{"formula": "BaLaCuO4", "sg": "I4mm", "case": "+3% biaxial strain in the (001) plane, other dimensions held", "xc": "DFT (r2SCAN)", "remark": "without LO-TO splitting", "top optical phonon [cm-1]": 477}
{"formula": "Y2PtP", "sg": "Amm2", "xc": "hybrid DFT (HSE06)", "remark": "without LO-TO splitting", "top optical phonon [cm-1]": 245}
{"formula": "Nb2VRh", "sg": "P4/mmm", "xc": "DFT (r2SCAN)", "remark": "without LO-TO splitting", "top optical phonon [cm-1]": 275}
{"formula": "RbCu3SSe", "sg": "P3m1", "xc": "DFT (r2SCAN)", "remark": "without LO-TO splitting", "top optical phonon [cm-1]": 407}
{"formula": "D022 TaPd3", "sg": "I4/mmm", "xc": "EAM (force field)", "remark": "without LO-TO splitting", "top optical phonon [cm-1]": 188}
{"formula": "PbSn5Se6", "sg": "C2/m", "xc": "PET-OMat-S (machine-learned potential)", "remark": "without LO-TO splitting", "top optical phonon [cm-1]": 134}
{"formula": "1T-TiS2", "sg": "P-3m1", "xc": "HSE06+D3(BJ)", "remark": "without LO-TO splitting", "top optical phonon [cm-1]": 415}
{"formula": "PbSnSe2", "sg": "P4/mmm", "xc": "hybrid DFT (HSE06)", "remark": "without LO-TO splitting", "top optical phonon [cm-1]": 88}